Q: What does r²SCAN give for Pd4Sc2SnZn in R-3m?
A: The 5s-projected electron count per Sn site in the occupied bands is 1.4, the mean energy of the filled tin 5s states measured from the Fermi level is -8.08 eV, the 5p-projected electron count per Sn site in the occupied bands is 3.2 and the mean energy of the filled tin 5p states measured from the Fermi level is -3.27 eV.